cesium iodide CsI$_{4}$ [P2$_{1}$/c, no. 14], (001) face, 20.4 Å film by PBEsol -> conduction band minimum below the vacuum level 3.70 eV
(11$\bar{2}$0)-oriented Bi1 Cs1 S1 Te1 surface [R3m, no. 160], 10.9 Å film by r²SCAN+D4 -> conduction band minimum below the vacuum level 2.57 eV
rubidium lithium cadmium sulfide RbLiCdS$_{2}$ [C2/m, no. 12], (010) face, 8.4 Å film by r2SCAN -> conduction band minimum below the vacuum level 2.46 eV
(11$\bar{2}$0)-oriented B2 P1 Sb1 surface [R3m, no. 160], 3.5 Å film by LDA -> conduction band minimum below the vacuum level 4.30 eV
yttrium gold oxide YAuO$_{2}$ [P6$_{3}$/mmc, no. 194], (10$\bar{1}$0) face, 12.2 Å film by PBEsol -> conduction band minimum below the vacuum level 3.03 eV
Cd2HgTe3 [Imm2], (010) surface, 13.8 Å film by r2SCAN -> conduction band minimum below the vacuum level 4.14 eV
Sr2GeO4 [P21/m], (100) surface, 10.8 Å film by PBEsol -> conduction band minimum below the vacuum level 2.45 eV
(100)-oriented Cd5 S1 Se4 surface [I$\bar{4}$, no. 82], 4.8 Å film by r2SCAN -> conduction band minimum below the vacuum level 4.26 eV